Task: estimate the ωB97M-V/SMD//B3LYP-D4 result for the oxidation of the Ge–Si bond in Ge(SiH3)(OH)2-SiH3 (a cluster model of SiGe) by aqueous H2O2 in the presence of NH3 (+3 explicit H2O, [preassociated etchant] = 1 M, stepwise oxidation) (remark: this method missed its lab check).
Answer: electronic energy of the pre-reaction complex with respect to the separated reactants -44.7 kJ/mol, Eel(TS1) − Eel(separated reactants) for Si–O bond formation with H transfer -8.7 kJ/mol, electronic energy of the first intermediate relative to the separated reactants (with the bond whole) -53.2 kJ/mol, TS2 electronic energy (Ge-Si bond breaks, vs. free reactants) -28.0 kJ/mol, electronic energy of the second intermediate relative to the separated reactants (with the bond broken and nothing in its place) -56.9 kJ/mol and electronic energy of the third transition state relative to the separated reactants (Ge-O forms, Si-O forms and O-O breaks) -2.0 kJ/mol

Task: estimate the ωB97M-V/SMD//B3LYP-D4 result for the aqueous cleavage of the Si-O bond of Si(OCH3)2(CH2CH2CH3)-OCH3 by acid hydrolysis with H3O⁺ (3 further explicit waters, etchant at 1 mol/L, associative path) (remark: this method missed its lab check; probably too high, as the hydronium must stay beside the bond).
Answer: electronic energy of the pre-reaction complex with respect to the separated reactants -49.6 kJ/mol, electronic energy of TS1 (Si–O bond formation) relative to the isolated reactants 8.7 kJ/mol, electronic energy of INT (adduct) relative to infinitely separated reactants 0.2 kJ/mol, electronic energy of the second transition state (Si–O bond breaking with hydrogen transfer) with respect to the isolated reactants 0.8 kJ/mol and electronic energy of the product complex relative to the isolated reactants -47.6 kJ/mol